{"compound": "PdTeI (001)", "space_group": "P42/mmc, tetragonal", "system": "slab thickness = 11.2 Å", "method": "r2SCAN", "mean distance to the nearest neighbour [Å]": 2.648, "distance between the film's outermost nuclei [Å]": 8.562, "shortest distance between two atoms [Å]": 2.591}
{"compound": "YB2C (010)", "space_group": "Pbam, orthorhombic", "system": "slab thickness = 10.2 Å", "method": "r2SCAN", "mean distance to the nearest neighbour [Å]": 1.792, "distance between the film's outermost nuclei [Å]": 9.626, "shortest distance between two atoms [Å]": 1.471}
{"compound": "RuCo3Cu (11-20)", "space_group": "R3m, rhombohedral", "system": "slab thickness = 6.3 Å", "method": "PBEsol", "mean distance to the nearest neighbour [Å]": 2.377, "distance between the film's outermost nuclei [Å]": 5.024, "shortest distance between two atoms [Å]": 2.300}
{"compound": "Pt2Ni5 (001)", "space_group": "C2/m, monoclinic", "system": "slab thickness = 11.3 Å", "method": "PBEsol", "mean distance to the nearest neighbour [Å]": 2.442, "distance between the film's outermost nuclei [Å]": 10.24, "shortest distance between two atoms [Å]": 2.398}
{"compound": "Au6Ag5Sn", "system": "slab cut parallel to the (010) plane, thickness ≈ 9 Å, indexed as {11-20} in the underlying hexagonal cell, Cu substituted for the outermost Ag", "method": "PBEsol", "mean distance to the nearest neighbour [Å]": 2.661, "height between the outermost atoms [Å]": 6.837, "distance from a replaced site to the nearest atom of the rest of the film [Å]": 2.555}
{"compound": "MoNi4 (100)", "space_group": "I4/m, tetragonal", "system": "slab thickness = 8.5 Å", "method": "r2SCAN", "mean distance to the nearest neighbour [Å]": 2.430, "distance between the film's outermost nuclei [Å]": 7.596, "shortest distance between two atoms [Å]": 2.385}
{"compound": "β-Co (111)", "system": "slab thickness = 6.0 Å", "method": "PBEsol", "mean distance to the nearest neighbour [Å]": 2.423, "distance between the film's outermost nuclei [Å]": 3.936, "shortest distance between two atoms [Å]": 2.423}
{"compound": "La2YRhPd2Sn3 (010)", "space_group": "Amm2, orthorhombic", "system": "slab thickness = 13.1 Å", "method": "r2SCAN", "mean distance to the nearest neighbour [Å]": 2.833, "distance between the film's outermost nuclei [Å]": 11.65, "shortest distance between two atoms [Å]": 2.719}
{"compound": "AgGaTe2 (010)", "space_group": "P21/c, monoclinic", "system": "slab thickness = 12.2 Å", "method": "HSE06", "mean distance to the nearest neighbour [Å]": 2.645, "distance between the film's outermost nuclei [Å]": 11.33, "shortest distance between two atoms [Å]": 2.512}
{"compound": "ZrNiSi (001)", "space_group": "I4/mmm, tetragonal", "system": "slab thickness = 19.4 Å", "method": "r2SCAN", "mean distance to the nearest neighbour [Å]": 2.487, "distance between the film's outermost nuclei [Å]": 16.98, "shortest distance between two atoms [Å]": 2.355}
{"compound": "Nb6Ni7 (10-11)", "space_group": "R-3m, rhombohedral", "system": "slab thickness = 4.1 Å", "method": "r2SCAN", "mean distance to the nearest neighbour [Å]": 2.440, "distance between the film's outermost nuclei [Å]": 3.238, "shortest distance between two atoms [Å]": 2.373}
{"compound": "TaNbSn", "space_group": "I4mm", "system": "(100) surface, 8.8 Å film", "method": "r2SCAN", "mean distance to the nearest neighbour [Å]": 2.781, "distance between the film's outermost nuclei [Å]": 7.394, "shortest distance between two atoms [Å]": 2.675}
{"compound": "YNiO3 (100)", "space_group": "Pnma, orthorhombic", "system": "slab thickness = 11.0 Å", "method": "r2SCAN", "mean distance to the nearest neighbour [Å]": 1.960, "distance between the film's outermost nuclei [Å]": 10.05, "shortest distance between two atoms [Å]": 1.832}
{"compound": "BSe", "space_group": "Fmm2, orthorhombic", "system": "2D sheet, 2L", "method": "HSE06+D3", "mean distance to the nearest neighbour [Å]": 1.894}
{"compound": "BaSr2Mg2In2", "space_group": "R-3m", "system": "(11-20) surface, 5.2 Å film", "method": "r2SCAN", "mean distance to the nearest neighbour [Å]": 3.121, "distance between the film's outermost nuclei [Å]": 3.311, "shortest distance between two atoms [Å]": 2.800}
{"compound": "Ga2AlP3 (100)", "space_group": "C2, monoclinic", "system": "slab thickness = 11.6 Å", "method": "r2SCAN", "mean distance to the nearest neighbour [Å]": 2.339, "distance between the film's outermost nuclei [Å]": 10.04, "shortest distance between two atoms [Å]": 2.313}
{"compound": "Mo2IrNiGe2 (001)", "space_group": "P-4m2, tetragonal", "system": "slab thickness = 12.6 Å", "method": "r2SCAN", "mean distance to the nearest neighbour [Å]": 2.553, "distance between the film's outermost nuclei [Å]": 10.26, "shortest distance between two atoms [Å]": 2.508}
{"compound": "LiBi3O4At2", "space_group": "Amm2", "system": "(110) surface, 4.0 Å film", "method": "HSE06", "mean distance to the nearest neighbour [Å]": 2.228, "distance between the film's outermost nuclei [Å]": 2.449, "shortest distance between two atoms [Å]": 1.902}
{"compound": "CdCoOS (100)", "space_group": "P4/nmm, tetragonal", "system": "slab thickness = 11.2 Å", "method": "PBEsol", "mean distance to the nearest neighbour [Å]": 2.186, "distance between the film's outermost nuclei [Å]": 9.536, "shortest distance between two atoms [Å]": 1.882}
{"compound": "YbB6", "space_group": "Pm-3m", "system": "(110) surface, 5.8 Å film", "method": "r2SCAN", "mean distance to the nearest neighbour [Å]": 1.826, "distance between the film's outermost nuclei [Å]": 4.630, "shortest distance between two atoms [Å]": 1.624}
{"compound": "Fe5Ga (100)", "space_group": "Cmmm, orthorhombic", "system": "slab thickness = 7.8 Å", "method": "r2SCAN", "mean distance to the nearest neighbour [Å]": 2.473, "distance between the film's outermost nuclei [Å]": 6.205, "shortest distance between two atoms [Å]": 2.448}
{"compound": "La2Au", "space_group": "Pnma", "system": "(001) surface, 4.7 Å film", "method": "r2SCAN", "mean distance to the nearest neighbour [Å]": 2.888, "distance between the film's outermost nuclei [Å]": 2.733, "shortest distance between two atoms [Å]": 2.888}
{"compound": "Co3AuSn2", "system": "slab cut parallel to the (10-10) plane, about 11 Å thick, orientation given in the ordered crystal's axes, with silicon in place of the outermost tin", "method": "PBEsol", "mean distance to the nearest neighbour [Å]": 2.437, "height between the outermost atoms [Å]": 9.581, "distance from a replaced site to the nearest atom of the rest of the film [Å]": 2.204}
{"compound": "GaAlAsSb (100)", "space_group": "Pmm2, orthorhombic", "system": "slab thickness = 10.5 Å", "method": "HSE06", "mean distance to the nearest neighbour [Å]": 2.522, "distance between the film's outermost nuclei [Å]": 9.106, "shortest distance between two atoms [Å]": 2.419}